Simulation summary

Task: estimate the PBE0-D3(BJ)/SMD//B3LYP-D4 result for the In-As hydrolysis step in acidic wet etching of InAs (modeled by the InCl₂(H₂O)-AsH₂ cluster) with aqueous H₃O⁺ (3 further explicit waters, etchant at 1 mol/L, hydrolysis) (remark: this method missed its lab check; includes the metal's uptake of water; the metal may hold too few waters).
Answer: Gibbs energy of the reactant complex relative to the separated reactants (25 °C) 23.8 kJ/mol, Gibbs energy of the first transition state relative to the separated reactants (H transfer, 25 °C) 64.3 kJ/mol, Gibbs energy of the intermediate relative to the separated reactants (with the bond whole and no new group other than water on the metal, 25 °C) 30.2 kJ/mol and Gibbs energy of the product complex relative to the separated reactants (25 °C) 38.1 kJ/mol

Task: estimate the r2SCAN-D4/SMD//B3LYP-D4 result for the aqueous cleavage of the Sn-O bond of Sn(OH)3-OSn(OH)2CH3 (a cluster model of a tin-oxo resist) by HCl (3 further explicit waters, etchant at 1 mol/L, its parts already together, a path on which the metal first binds the new group) (remark: this method missed its lab check; includes the metal's uptake of water; the metal may hold too few waters; forms with a further bridge, which can be much lower, were left out).
Answer: Gibbs energy of the reactant complex relative to the separated reactants (25 °C) -57.7 kJ/mol, Gibbs energy of the first transition state relative to the separated reactants (Sn-Cl forms, 25 °C) -41.4 kJ/mol, Gibbs energy of the intermediate relative to the separated reactants (with the bond whole and a new group other than water on the metal, 25 °C) -93.3 kJ/mol, Gibbs energy of the second transition state relative to the separated reactants (Sn-O breaks, 25 °C) -62.5 kJ/mol and Gibbs energy of the product complex relative to the separated reactants (25 °C) -84.8 kJ/mol

Task: estimate the PBE0-D3(BJ)/SMD//B3LYP-D4 result for the reaction of HF with SiH₂(OH)–SnH₃ (model compound for SiGeSn) that cleaves the Si–Sn linkage in aqueous solution (3 further explicit waters, etchant at 1 mol/L, associative path) (remark: this method missed its lab check).
Answer: Gibbs energy of the reactant complex relative to the separated reactants (25 °C) 17.0 kJ/mol, Gibbs energy of the first intermediate relative to the separated reactants (adduct, 25 °C) 56.5 kJ/mol, Gibbs energy of the second intermediate relative to the separated reactants (adduct, 25 °C) 14.4 kJ/mol, Gibbs energy of the third transition state relative to the separated reactants (Si-Sn breaks and H transfer, 25 °C) 39.7 kJ/mol, Gibbs energy of the third intermediate relative to the separated reactants (with the bond broken and a new group on the center, 25 °C) 15.2 kJ/mol and Gibbs energy of the fourth transition state relative to the separated reactants (H transfer, 25 °C) 25.8 kJ/mol

Task: estimate the ωB97M-V/SMD//B3LYP-D4 result for the SiF₃-NHSiH₃ + H2O reaction in aqueous solution (H₂PO₄⁻-assisted Si–N cleavage, silicon nitride cluster model) (3 further explicit waters, etchant at 1 mol/L, associative path) (remark: this method missed its lab check).
Answer: Gibbs energy of the reactant complex relative to the separated reactants (25 °C) 17.5 kJ/mol, Gibbs energy of the first transition state relative to the separated reactants (Si-O forms and 3 H transfers, 25 °C) 24.4 kJ/mol, Gibbs energy of the first intermediate relative to the separated reactants (adduct, 25 °C) -15.8 kJ/mol, Gibbs energy of the second transition state relative to the separated reactants (H transfer, 25 °C) 14.7 kJ/mol, Gibbs energy of the second intermediate relative to the separated reactants (adduct, 25 °C) -20.5 kJ/mol and Gibbs energy of the third transition state relative to the separated reactants (Si-O forms, 25 °C) 0.7 kJ/mol

Q: What does ωB97M-V/SMD//B3LYP-D4 give for the H₃PO₄-assisted Si(NHSiH₃)₂(OH)-NHSiH₃ + H2O reaction (aqueous Si–N cleavage, silicon nitride cluster model) (3 further explicit waters, etchant at 1 mol/L, associative path) (remark: this method missed its lab check)?
A: The Gibbs energy of the reactant complex relative to the separated reactants (25 °C) is 34.7 kJ/mol, the Gibbs energy of the first transition state relative to the separated reactants (Si-O forms, 25 °C) is 45.4 kJ/mol, the Gibbs energy of the first intermediate relative to the separated reactants (adduct, 25 °C) is 21.4 kJ/mol, the Gibbs energy of the second transition state relative to the separated reactants (H transfer, 25 °C) is 30.6 kJ/mol, the Gibbs energy of the second intermediate relative to the separated reactants (adduct, 25 °C) is 11.4 kJ/mol and the Gibbs energy of the third transition state relative to the separated reactants (Si-O forms, 25 °C) is 54.1 kJ/mol.

Task: estimate the PBE0-D3(BJ)/SMD//B3LYP-D4 result for the aqueous cleavage of the Sn-O bond of Sn(OH)3-OZn(OH)(H2O)2 (a cluster model of an oxide of In, Ga, Zn or Sn, such as IGZO or ITO) by HF with H3O⁺ (3 further explicit waters, etchant at 1 mol/L, its parts already together, a path on which the metal first binds the new group) (remark: this method missed its lab check; includes the metal's uptake of water; the metal may hold too few waters; forms with a further bridge, which can be much lower, were left out).
Answer: Gibbs energy of the reactant complex relative to the separated reactants (25 °C) -124.6 kJ/mol, Gibbs energy of the first transition state relative to the separated reactants (Sn-F forms, 25 °C) -106.0 kJ/mol, Gibbs energy of the first intermediate relative to the separated reactants (with the bond whole and a new group other than water on the metal, 25 °C) -161.5 kJ/mol, Gibbs energy of the second transition state relative to the separated reactants (2 H transfers, 25 °C) -130.0 kJ/mol, Gibbs energy of the second intermediate relative to the separated reactants (with the bond whole and a new group other than water on the metal, 25 °C) -129.9 kJ/mol and Gibbs energy of the product complex relative to the separated reactants (25 °C) -145.3 kJ/mol

Q: What does ωB97M-V/C-PCM//B3LYP-D4 give for the aqueous cleavage of the Si-C bond of Si(OH)3-C2H5 (a cluster model of a low-k film, as made or after a plasma) by water (3 further explicit waters, in pure water, dissociative path) (remark: this method missed its lab check)?
A: The Gibbs energy of the reactant complex relative to the separated reactants (25 °C) is 11.9 kJ/mol, the Gibbs energy of the first transition state relative to the separated reactants (Si-C breaks and 3 H transfers, 25 °C) is 210.6 kJ/mol, the Gibbs energy of the intermediate relative to the separated reactants (with the bond broken and nothing in its place, 25 °C) is 115.1 kJ/mol and the Gibbs energy of the product complex relative to the separated reactants (25 °C) is -73.3 kJ/mol.

Q: What does ωB97M-V/SMD//B3LYP-D4 give for H₃PO₄-induced Si–O bond scission in Si(CH₃)(OH)₂–OSiH₃ (low-k OSG cluster model) in water (3 further explicit waters, etchant at 1 mol/L, associative path) (remark: this method missed its lab check)?
A: The Gibbs energy of the reactant complex relative to the separated reactants (25 °C) is 23.6 kJ/mol, the Gibbs energy of the first transition state relative to the separated reactants (Si-O forms, 25 °C) is 75.7 kJ/mol, the Gibbs energy of the intermediate relative to the separated reactants (adduct, 25 °C) is 71.7 kJ/mol, the Gibbs energy of the second transition state relative to the separated reactants (Si-O breaks and H transfer, 25 °C) is 85.2 kJ/mol and the Gibbs energy of the product complex relative to the separated reactants (25 °C) is 23.9 kJ/mol.

Q: What does ωB97M-V/SMD//B3LYP-D4 give for the rupture of the Si–N linkage upon OH⁻ attack on SiF₃–NH₂ (a molecular model of silicon nitride) in aqueous media (3 further explicit waters, etchant at 1 mol/L, associative path) (remark: this method missed its lab check)?
A: The Gibbs energy of the reactant complex relative to the separated reactants (25 °C) is 33.8 kJ/mol, the Gibbs energy of the first transition state relative to the separated reactants (Si-O forms, 25 °C) is 39.6 kJ/mol, the Gibbs energy of the first intermediate relative to the separated reactants (adduct, 25 °C) is 13.3 kJ/mol, the Gibbs energy of the second intermediate relative to the separated reactants (adduct, 25 °C) is -66.7 kJ/mol, the Gibbs energy of the third transition state relative to the separated reactants (H transfer, 25 °C) is -27.5 kJ/mol and the Gibbs energy of the third intermediate relative to the separated reactants (adduct, 25 °C) is -43.8 kJ/mol.

Task: estimate the ωB97M-V/SMD//B3LYP-D4 result for ethylenediamine-assisted hydrolysis of the Si–O bond in Si(OH)F₂-OSiH₃ (SiO₂ cluster model) in aqueous solution (3 further explicit waters, etchant at 1 mol/L, associative path) (remark: this method missed its lab check).
Answer: Gibbs energy of the reactant complex relative to the separated reactants (25 °C) -17.1 kJ/mol, Gibbs energy of the first transition state relative to the separated reactants (Si-O forms and H transfer, 25 °C) 16.8 kJ/mol, Gibbs energy of the intermediate relative to the separated reactants (adduct, 25 °C) -8.3 kJ/mol, Gibbs energy of the second transition state relative to the separated reactants (Si-O breaks, 25 °C) 16.4 kJ/mol and Gibbs energy of the product complex relative to the separated reactants (25 °C) -15.5 kJ/mol

Q: What does PBE0-D3(BJ)/SMD//B3LYP-D4 give for the aqueous-phase hydrolysis of the Si-N linkage by water in the Si(CH₃)₂(NH₂)-NHSiH₃ cluster representing SiCN (3 further explicit waters, in pure water, direct path with no adduct) (remark: this method missed its lab check)?
A: The Gibbs energy of the reactant complex relative to the separated reactants (25 °C) is 10.9 kJ/mol, the Gibbs energy of the transition state relative to the separated reactants (Si-O forms, Si-N breaks and H transfer, 25 °C) is 117.1 kJ/mol and the Gibbs energy of the product complex relative to the separated reactants (25 °C) is -20.0 kJ/mol.

Q: What does ωB97M-V/SMD//B3LYP-D4 give for the aqueous Si(CH₃)(NH₂)₂-NHSiH₃ + HF₂⁻ reaction (Si–N cleavage, SiCN cluster model) (3 further explicit waters, etchant at 1 mol/L, associative path) (remark: this method missed its lab check)?
A: The Gibbs energy of the reactant complex relative to the separated reactants (25 °C) is 21.4 kJ/mol, the Gibbs energy of the first transition state relative to the separated reactants (Si-F forms, 25 °C) is 32.7 kJ/mol, the Gibbs energy of the first intermediate relative to the separated reactants (adduct, 25 °C) is -25.9 kJ/mol, the Gibbs energy of the second intermediate relative to the separated reactants (adduct, 25 °C) is 52.7 kJ/mol, the Gibbs energy of the third intermediate relative to the separated reactants (adduct, 25 °C) is 6.9 kJ/mol and the Gibbs energy of the fourth transition state relative to the separated reactants (Si-N breaks, 25 °C) is 19.0 kJ/mol.

Task: estimate the ωB97M-V/C-PCM//B3LYP-D4 result for the aqueous cleavage of the Si-O bond of Si(OH)3-OSi(OH)3 (a cluster model of SiO2) by water (2 further explicit waters, in pure water, associative path) (remark: this method missed its lab check).
Answer: Gibbs energy of the reactant complex relative to the separated reactants (25 °C) -0.6 kJ/mol, Gibbs energy of the first intermediate relative to the separated reactants (adduct, 25 °C) 55.4 kJ/mol, Gibbs energy of the second intermediate relative to the separated reactants (adduct, 25 °C) 93.6 kJ/mol, Gibbs energy of the third transition state relative to the separated reactants (Si-O breaks and H transfer, 25 °C) 92.9 kJ/mol and Gibbs energy of the product complex relative to the separated reactants (25 °C) 19.6 kJ/mol

Q: What does r2SCAN-D4/SMD//B3LYP-D4 give for the aqueous cleavage of the Si-N bond of Si(NH2)2-NH in the ring Si(NH2)2NH(SiH2NH)2 (a cluster model of silicon nitride) by water (helped by H3PO4) (3 further explicit waters, etchant at 1 mol/L, associative path) (remark: this method missed its lab check)?
A: The Gibbs energy of the reactant complex relative to the separated reactants (25 °C) is -21.6 kJ/mol, the Gibbs energy of the first transition state relative to the separated reactants (Si-O forms, 25 °C) is 22.9 kJ/mol, the Gibbs energy of the first intermediate relative to the separated reactants (adduct, 25 °C) is 5.9 kJ/mol, the Gibbs energy of the second intermediate relative to the separated reactants (adduct, 25 °C) is -44.7 kJ/mol, the Gibbs energy of the third transition state relative to the separated reactants (H transfer, 25 °C) is -29.4 kJ/mol and the Gibbs energy of the third intermediate relative to the separated reactants (adduct, 25 °C) is -37.5 kJ/mol.

Q: What does PBE0-D3(BJ)/SMD//B3LYP-D4 give for Si–N bond rupture upon HF attack on the silicon nitride model compound Si(NH₂)₂F-NHSiH₃ in aqueous media (2 further explicit waters, etchant at 1 mol/L, associative path) (remark: this method missed its lab check)?
A: The Gibbs energy of the reactant complex relative to the separated reactants (25 °C) is 15.8 kJ/mol, the Gibbs energy of the first intermediate relative to the separated reactants (adduct, 25 °C) is -49.5 kJ/mol, the Gibbs energy of the second transition state relative to the separated reactants (Si-O forms and 2 H transfers, 25 °C) is 7.6 kJ/mol, the Gibbs energy of the second intermediate relative to the separated reactants (adduct, 25 °C) is -76.7 kJ/mol, the Gibbs energy of the third intermediate relative to the separated reactants (adduct, 25 °C) is -31.3 kJ/mol and the Gibbs energy of the fourth transition state relative to the separated reactants (H transfer, 25 °C) is -31.0 kJ/mol.

Task: estimate the PBE0-D3(BJ)/SMD//B3LYP-D4 result for Si-O bond breaking by the H₃PO₄/H₃O⁺ pair in the water-solvated Si(OSiH₃)₂(CH₃)-OSiH₃ cluster model of a low-dielectric-constant organosilicate (3 further explicit waters, etchant at 1 mol/L, its parts already together, direct path with no adduct) (remark: this method missed its lab check).
Answer: Gibbs energy of the reactant complex relative to the separated reactants (25 °C) 23.2 kJ/mol, Gibbs energy of the transition state relative to the separated reactants (Si-O forms, Si-O breaks and 2 H transfers, 25 °C) 71.5 kJ/mol and Gibbs energy of the product complex relative to the separated reactants (25 °C) 21.8 kJ/mol